Ga<sub>3</sub>V<sub>4</sub>Nb<sub>2</sub>N<sub>3</sub> (No. 15) / r²SCAN / bulk resistivity times mean free path along the axis where the product is largest 67.3 ×10⁻¹⁶ Ω m²
YFeAl3 (Pnma) / r²SCAN / bulk resistivity times mean free path along the axis where the product is largest 53.9 ×10⁻¹⁶ Ω m²
Rh<sub>7</sub>Ni<sub>3</sub> (No. 12) / r²SCAN / bulk resistivity times mean free path along the axis where the product is largest 8.30 ×10⁻¹⁶ Ω m² / transport spin polarization -18 %
Hf3IrCu2 (P-3m1) / r²SCAN / bulk resistivity times mean free path along the axis where the product is largest 19.4 ×10⁻¹⁶ Ω m²